Simulation summary

Si: silicon with 3 Si removed, in charge state −2, structure d870f7; PBEsol; energy relative to the starting structure -1.09 eV
SiC: 4H-SiC with 1 B, 2 C and 1 O added, and 1 Si removed, in charge state −1, structure 1d2c47; PBEsol; energy relative to the starting structure 1.07 eV